DD-PBE0 on HSE06 geometries gives Sn replacing Ga paired with the Ga vacancy in wurtzite GaN (charge 0, spin 1, about Cs symmetry, nucleus: Ga with 4 N at 1.88 to 1.97 Å, 3.86 Å from the atom with the most spin) a nuclear quadrupole coupling constant (NQCC) of gallium-69 of -22.0 MHz and a local spin population from Voronoi analysis of -0.002 electrons. HSE06 on r²SCAN geometries gives an O atom (bonded to 1 In and 3 Zn; 3.16 Å from the defect) at interstitial H (charge +1; as a hydroxyl; nearest metals Zn at 2.3 Å, Zn at 2.5 Å, Zn at 2.5 Å, Zn at 2.6 Å and Ga at 2.8 Å) in amorphous phase of In-Ga-Zn-O with 2:1:3 cation stoichiometry (remark: such values missed their lab check; a learned potential made the glass) a ¹⁷O quadrupole coupling constant (C_Q) of -1.66 MHz. GGA-PBEsol gives the close-packed B-type step (triangular microfacet) on the (111) surface of cubic Co (space group Fm-3m) (vicinal model: unreconstructed (331), single-height steps, terrace width = 5.0 Å) a decrease in step formation energy per step period upon structural relaxation of 38 meV, an excess broken bonds over the flat terrace per repeat unit of the step edge (bond length ≤ 2.94 Å) of 2, a periodicity L along the step direction of 2.45 Å and a height of the surface step of 2.00 Å. HSE06 predicts that Os replacing Ti in rutile TiO2 (space group P42/mnm) (charge +3, spin 1/2, about D2h symmetry) has a net spin magnetization summed over all O sites of 0.27 electrons, a net spin magnetization summed over all Os sites of 0.68 electrons and a net spin magnetization summed over all Ti sites of 0.05 electrons.